crystal & system & method & remark & result \\
\hline
Pbcn ZrO$_2$ (111) slab in vacuum (5 cation layers) & indexed on a 5.0 × 5.6 × 5.2 Å cell, with 2 × (O replaced by NH) on each face per 48 Å² cell & r2SCAN+rVV10 & not checked against measurements; the Pbcn crystal isn't quite a minimum; it may have no barrier to the lower form; only metastable & ECN of cation layer 1 from each surface, averaged over the two sides 4.7; ECN of cation layer 2 from each surface, averaged over the two sides 5.7; ECN of cation layer 3 from each surface, averaged over the two sides 5.7 \\
monoclinic Ga$_2$O$_3$ & Rh substituting for Ga (Rh$_{\mathrm{Ga}}$), in its lowest form at each charge & r²SCAN & not checked against measurements & minimum principal component of the elastic dipole tensor for q = 0 (positive = expansive) 1.5 eV; intermediate eigenvalue of the elastic dipole tensor in charge state 0 (positive for lattice expansion) 3.4 eV; elastic dipole tensor, max. principal value (q = 0, > 0 for expansion) 3.8 eV \\